DFT results

Task: estimate the r2SCAN result for a neutral vacancy on the Rh sublattice (VRh) (site 1 of 3) in CaY2Rh9 [C2/m] (36-atom host supercell).
Answer: mean outward shift of the defect site's first shell of neighbours -0.055 Å and largest shift of a host atom 0.124 Å